DFT results

formula  method  remark  density [g/cm³]  Young's modulus [GPa]  mean coordination of the cations  mean bond length [Å]  formation energy [eV/atom]
59.2SiO2-21.1Al2O3-19.7B2O3 glass (mol%)  r2SCAN+rVV10  a learned potential made the glass  2.351  69.0  3.85  1.620  -2.88
amorphous Zn18Ge5Te77 oxide  r2SCAN+rVV10  a learned potential made the glass  5.455  45.0  4.10  1.957  -1.19
65.8SnO2-20.8In2O3-13.4Al2O3 glass (mol%)  r2SCAN+rVV10  a learned potential made the glass  6.135  123  5.53  2.056  -2.02
amorphous Si63P21Zn9Y7 oxide  r2SCAN+rVV10  a learned potential made the glass  2.647  58.5  4.08  1.691  -2.79